Simulation summary

LDA predicts that Cl_{Te} (next to 3 Sb) in a sheet of GeSb2SeTe3 (1 in 12) (remark: doubtful) has a net spin moment of the cell of 0.000 μB and a largest spin moment on one atom of 0.000 μB.
PBEsol gives N_{O} (site 2 of 3) in TiGe3O8 (C2/m) (12.5% N) a net spin moment of the cell of 1 μB.
LDA predicts that a neutral Zn-on-Sc antisite in ScZnAlO4 (Imma) (28-atom cell) has a net spin moment of the cell of 0.989 μB and a largest spin moment on one atom of 0.136 μB.
r2SCAN predicts that vanadium substituting for Te in ZrLi2TeO6 (R3) (1 in 4) has a net spin moment of the cell of 0.999 μB and a largest spin moment on one atom of 0.223 μB.
HSE03 gives neutral V_{In} (site 3 of 4) in GaAl3In4Se12 (R3) (40-atom cell) (remark: doubtful) a net spin moment of the cell of 3 μB and a largest spin moment on one atom of 0.307 μB.
LDA predicts that neutral V_{Zn} in ZnCdMg2O4 (P3m1) (32-atom cell) (remark: doubtful: the moment doesn't fit the electron count, so bands are partly filled on this k-mesh) has a net spin moment of the cell of 1.629 μB and a largest spin moment on one atom of 0.262 μB.
PBE predicts that a neutral Te vacancy in PbSnSeTe (R3m) (28-atom cell) (remark: doubtful) has a net spin moment of the cell of 0.161 μB and a largest spin moment on one atom of 0.007 μB.
PBEsol predicts that neutral C_{i} in Co (Fm-3m) (27-atom cell) (remark: doubtful) has a net spin moment of the cell of 39.79 μB.